Computed values

phosphorus on the Al sublattice at the Σ5 (310)[001] symmetric tilt grain boundary in L1₂-ordered Al3Sc, 0.95 solute atoms/nm²
functional: r²SCAN
remark: not checked against measurements
minimum E_seg with respect to an equivalent bulk Al3Sc site (negative if bound): -1.08 eV